Computed values

trigonal Br6 Mg1 Rb1 Sb1 (P312), (11-20)-oriented surface, film thickness 7.1 Å / hybrid DFT (HSE06) / electron affinity 3.38 eV
rhombohedral Co3 Sn2 Ti2 (R3m), aluminum at the cobalt position (site 2 of 3), substituted fraction x = 1/12 / r2SCAN+rVV10 / substitution energy 0.98 eV
tetragonal Ca2 Rh1 (I4/mcm), (101)-oriented surface, film thickness 11.5 Å / hybrid DFT (HSE06) / work function φ 2.92 eV
monoclinic S3 Sb1 Sc1 (P2<sub>1</sub>/m) / HSE06+D3(BJ) / calculated VBM–CBM gap 1.30 eV
orthorhombic Au3 Ga1 Sr2 (Pmm2) / hybrid DFT (HSE06) / volume 25.7 A^3/atom
Th3P4-type Hf<sub>3</sub>N<sub>4</sub>, zinc at the hafnium position, doped with 16.7% zinc / DFT-PBEsol / calculated widest band gap in the vicinity of the Fermi level 1.487 eV / calculated energy gap between occupied and unoccupied states 0.000 eV; vs experimental value: undoped Hf3N4 (cubic (c-Hf3N4), I-43d): band gap = 1.8 eV
SiS2 (P42/nmc) / r2SCAN+D3(BJ) / shear modulus (VRH average) 23.03 GPa / isotropic Young's modulus in the Voigt–Reuss–Hill (VRH) scheme 57.36 GPa / stiffness matrix element C11 192.6 GPa / stiffness matrix element C12 -9.04 GPa / stiffness matrix element C13 10.06 GPa / stiffness matrix element C33 30.46 GPa
monoclinic N2 Ti1 Zr2 (C2/m), (010)-oriented surface, film thickness 6.9 Å / hybrid DFT (HSE06) / average DOS within approximately ±0.2 eV of the Fermi level 0.346 states/eV per atom
EuC2 (I4/mmm), (100) surface, 3.8 Å film / HISS (remark: doubtful) / calculated VBM–CBM gap 1.41 eV
Au2Zn3Sn2 (P63/mmc), Cd substituting for Au (11-fold site), 1 in 12 / r2SCAN+SOC / average DOS within approximately ±0.4 eV of the Fermi level 0.310 states/eV per atom
triclinic Cu3 Ir4 Ni3 Pt4 (P1) / hybrid DFT (HSE06) / calculated VBM–CBM gap 0.00 eV
InSiTe3 (P-31m), Bi substituting for In, 1 in 6 / rVV10 / substitution energy 0.23 eV
hexagonal Hf1 Mo1 N2 (P-6m2), neutral boron interstitial, 32-atom host supercell, chemical potentials taken from the elemental phases / MACE-MPA-0 (machine-learned potential) / E<sub>form</sub> -0.51 eV
monoclinic As1 Cd1 P1 Pb1 (Cc), (010)-oriented surface, film thickness 12.9 Å / DFT-PBEsol / electron affinity 4.67 eV
Au3Cu5Sn8 (P-3m1), neutral Cu-on-Au antisite (site 1 of 2), 48-atom cell, from the pure elements / PET-OMat-S (machine-learned potential) / E<sub>form</sub> 0.53 eV
tetragonal Ru1 Ti2 W1 (P4/mmm), neutral ruthenium-on-tungsten antisite defect, 32-atom host supercell, chemical potentials taken from the elemental phases / vdW-DF2 (remark: doubtful: it includes the strain energy of another functional's geometry) / E<sub>form</sub> -1.64 eV